First-principles data

- C16H28AgN2O2 [C2/c, monoclinic]: r²SCAN+D3(BJ) Ag-site bond length averaged over the 4 nearest neighbours 2.175 Å